DFT results

2H-WSe2 (P63/mmc), interstitial B
functional: HSE06 hybrid DFT
nearest-neighbour B–W distance, charge state +1: 1.99 angstrom
nearest-neighbour B–W distance, charge state -1: 2.12 angstrom